At the r2SCAN-D4//ωB97X-D3(BJ) level, the gas-phase dissociative electron attachment e⁻ + Mo(Me-amd)2 → Mo(Me-amd) + Me-amd⁻ (Me-amd: N,N'-dimethylacetamidinato) (remark: not checked against measurements) shows a thermochemical threshold at 0 K of 2.96 eV.
According to ωB97X-D3(BJ), gaseous Si(CH3)3(Si(OH)3) has a net dipole moment of 1.28 D.
According to r2SCAN+rVV10, boron-doped wurtzite GaN (16.7% of cation sites) (uniform switching path through layered-hexagonal, (0001) film, ε_biax = -3%, one quasirandom Ga₄₀B₈N₄₈ cell) (remark: not checked against measurements) has a polarisation switching barrier of 465.2 meV per formula unit and an energy difference between the reversed and initial states at fixed dopant positions of 5.0 meV per formula unit.
At the r2SCAN+rVV10 level, the reaction HF(g) → HF(surface, split or whole) on HF/MgO(100) (11.4 molecules nm⁻² adsorbed on the clean surface) (cell area 1.41 nm²) (remark: not checked against measurements; a rebuilt layer, which a real surface needn't reach) shows a coverage-averaged reaction energy, 0 → this coverage of -1.74 eV and an avg. reaction energy, initial coverage 8.5 nm⁻², final coverage as stated of -1.33 eV.
According to harmonic transition-state theory on optB88-vdW//rev-vdW-DF2, Si₃H₈(a) → SiH₃SiHSiH₃(a) + H(a) on the Si-terminated (110) face of Mo₃Si (remark: the same calculation in rev-vdW-DF2 missed its lab check on barriers; it probably has a faster way to split) has a log10 k_f(200 °C) in s⁻¹ of 8.4, a log10 k_f(300 °C) in s⁻¹ of 9.2, a log10 k_f(400 °C) in s⁻¹ of 9.9 and a log10 of the fraction of gas-phase collisions with the surface that lead to reaction at 300 °C of 0.0.
At the r2SCAN-D4//ωB97X-D3(BJ) level, the gas-phase ion-pair formation e⁻ + AlCl2(OMe) → AlCl2⁻ + OCH3⁺ (rearranged) + e⁻ (remark: not checked against measurements) shows a thermochemical threshold at 0 K of 9.88 eV.
At the B2GP-PLYP-D3(BJ)//ωB97X-D3(BJ) level, the gas-phase DEA channel SiF₄(thf) + e⁻ → SiF₄⁻ + THF (thf: tetrahydrofuran) (remark: not checked against measurements) shows a thermochemical threshold at 0 K of 0.65 eV.
According to binary-encounter-Bethe (BEB) theory on Hartree-Fock orbitals with an ωB97M-V threshold, gaseous Sn(OtBu) (name: (tert-butoxo)tin) (remark: not checked against measurements) has a maximum of the total ionization cross section σ_ion(E) for electron collisions of 16.3 Å² and an incident electron energy at maximum ionization cross section of 70 eV.
At the harmonic transition-state theory on RPBE//rev-vdW-DF2 level, the reaction cyclo[C(CH2CH3)(SiI3)CHCHCHCH]* → cyclo[C(CH2CH3)(SiI2)CHCHCHCH]* + I* on Si-terminated CoSi2(111) shows a log10 of the reverse rate coefficient in s⁻¹ per surface site at 300 °C, for unit coverages of the reacting species of 3.3 and a log10 of the fraction of gas-phase collisions with the surface that lead to reaction at 300 °C of -15.1.
At the rev-vdW-DF2//r2SCAN+rVV10 level, the reaction O-H* + Si2Cl6 → O-Si(SiCl3)Cl2* + HCl (first ligand exchange; SiCl3 = trichlorosilyl) on amorphous InGaZnO4 with 6.9 OH per nm² (1.16 nm² cell) (remark: r2SCAN+rVV10 missed its lab check on barriers; a barrierless path may exist; one patch of a glass that a learned potential made) shows a ΔE_TS with reactants at infinite separation as reference of -0.81 eV and a reverse barrier from the adsorbed products of 0.32 eV.
At the RPBE level, a single Al adatom on Pt(111) (remark: the same calculation in r2SCAN+rVV10 missed its lab check on barriers) shows an E_d (hopping, easiest direction) of 0.229 eV.
According to r2SCAN+rVV10 + harmonic transition-state theory on rescaled rev-vdW-DF2 geometries and vibrations, O out-diffusion at the Ni/Si-terminated NiSi(111) surface (axes b < a < c, the most weakly bound atom of an adsorbed layer of 5.2 O atoms/nm² (4 per cell), with the others left on the surface, from its most stable site up to 2.15 Å deep to that on the surface) (remark: not checked against measurements; the layer reconstructs the surface, and other reconstructions may be lower; rough, as the saddle is mainly a motion of other atoms; the saddle leads to a state with a displaced host atom) has a log₁₀(k/s⁻¹) at 200 °C of 4.4, a log₁₀(k/s⁻¹) at 300 °C of 6.0 and a log₁₀(k/s⁻¹) at 400 °C of 7.1.
At the r2SCAN-D4//ωB97X-D3(BJ) level, the gas-phase dissociative ionization e⁻ + Co(CO)2(NO)(PH3) → Co(CO)(NO)(PH3)⁺ + CO + 2 e⁻ (remark: not checked against measurements) shows a thermochemical threshold at 0 K of 9.29 eV.
In the lab, NbSi2 (P6222) shows a work function of 4.2 eV. At the r2SCAN+rVV10//rev-vdW-DF2 level, the (112̄1) surface of NbSi₂ (niobium disilicide) (space group P6₄22) (outer planes as cut: NbSi/Si/NbSi2/NbSi at depths of 0.0/0.1/0.4/0.8 Å) (remark: not checked against measurements) shows an E_vac − E_F of 4.40 eV.
At the HSE06 level, C on O's site next to N on O's site in α-Al2O3 (space group R-3c) (charge +2, spin 1/2, about C1 symmetry, nucleus: Al with 5 O at 1.82 to 2.01 Å and 1 N at 2.25 Å, 3.17 Å from the atom with the most spin) (remark: the isotropic part lacks core polarization) shows a smallest-magnitude principal component of A(²⁷Al) of 13.6 MHz, an intermediate-magnitude principal value of the ²⁷Al hyperfine tensor of 14.0 MHz and a ²⁷Al principal hyperfine constant A_ii (largest in magnitude) of 21.4 MHz.
At the rev-vdW-DF2//r2SCAN+rVV10 level, the reaction 1/2 Cl2(g) → Cl(surface) on TiN(111), with a full layer of O in the places of the next N, after adsorbing 6.5 Cl per nm² (cell area 0.93 nm²) (remark: not checked against measurements; a rebuilt layer, which a real surface needn't reach) shows a coverage-averaged reaction energy, 0 → this coverage of -1.47 eV and an avg. reaction energy, initial coverage 3.2 nm⁻², final coverage as stated of -1.02 eV.
According to harmonic transition-state theory on optB88-vdW//rev-vdW-DF2, the reaction cyclo[C(C)CCHC(CC)CHCH]* → CCHC(CC)CHCHCC* on Ru(0001) precovered with 9.8 O per nm² (A = 1.02 nm²) (remark: the same calculation in rev-vdW-DF2 missed its lab check on clean surfaces' barriers; the layer rearranges into a higher form than its reference, and a lower one may exist; an adsorbed state may be short-lived) has a log10 k_r (s⁻¹) for the reverse reaction at 300 °C of 6.8.
According to LDA, wurtzite AlN with 4.17% Hf on the cation sublattice and 4.17% C on the anion sublattice (no applied stress, one SQS realization with cell contents Al₄₆Hf₂C₂N₄₆) (remark: the same calculation in r2SCAN+rVV10 missed its lab check) has an ε_xx^∞ (x ⊥ c) of 4.72 and an ε_zz^∞ (z ∥ c) of 5.02.
At the PBEsol on HSE06 geometries level, Vac_P in zinc-blende indium(III) phosphide (space group F4̄3m) (charge 0, spin 1/2, about D2d symmetry, nucleus: In with 3 P at 2.57 to 2.65 Å, with the most spin, mean of 4 alike) (remark: this charge is never the stable one; a mean over unlike nuclei or directions; the isotropic part lacks core polarization) shows a ¹¹⁵In isotropic hyperfine constant of 874 MHz and an anisotropic ¹¹⁵In hyperfine interaction constant b (A∥ = a + 2b) of 28.9 MHz.
At the CCSD(T)//ωB97X-D3(BJ) level, the EI fragmentation GaCl₂(NH₃) + e⁻ → [NH₃]⁺ + GaCl₂ + 2e⁻ (gas phase) (remark: not checked against measurements) shows a thermochemical threshold at 0 K of 11.08 eV.
At the transition-state theory on r2SCAN+rVV10 level, the reaction GeH4(g) → GeH3* + H* (dissociative adsorption; GeH3 goes to the Ge atom and H to the Si atom) at the two atoms of one dimer (bare Si and bare Ge) on Si(001)-(2×1) with all other surface sites capped by H (surface supercell of 2.36 nm²) (remark: this method missed its lab check on barriers) shows a log₁₀ of the rate of crossing the barrier from the gas, per free site, in s⁻¹, at p = 1 Torr and T = 400 °C of 2.6, a log₁₀ of the rate of crossing the barrier from the gas, per free site, in s⁻¹, at p = 1 Torr and T = 600 °C of 2.7, a log₁₀ of the rate of crossing the barrier from the gas, per free site, in s⁻¹, at p = 1 Torr and T = 800 °C of 2.9, a log₁₀ of the rate of crossing the barrier from the gas, per free site, in s⁻¹, at p = 1 Torr and T = 1000 °C of 3.0, a log10 of the rate coefficient in s⁻¹ for crossing the barrier out of the adsorbed state at 400 °C of 9.6 and a log10 of the rate coefficient in s⁻¹ for crossing the barrier out of the adsorbed state at 600 °C of 10.2.
At the HSE06 level, an O vacancy with added N near the interface of SiO2 on Si0.5Ge0.5(001) strained to Si (Si₀.₅Ge₀.₅ side of interface 1, d = 0.3 Å) (remark: one site in one model; shallow levels aren't counted) shows a lowest-energy charge state over the entire Si₀.₅Ge₀.₅ bandgap of -1 e.
According to r2SCAN, InGaZnO₄ (R3m) doped with thallium to 7.7×10²⁰ atoms/cm³ (6.25% of the indium sites) (Ga and Zn ordered into separate layers, periodic impurities in the neutral charge state, lattice vectors from r2SCAN before doping, SOC off) (remark: not checked against measurements) has a host-band free-carrier count per dopant of 0.00.
According to rev-vdW-DF2//r2SCAN+rVV10, CoCp2 adsorbed on Si(111), with one H on each top Si atom (coverage 0.87 per nm², intact) (remark: not checked against measurements; the gap nearly closes, so it's sensitive to the cell and method) has an E_ad (negative values indicate attraction to the surface) of -0.46 eV.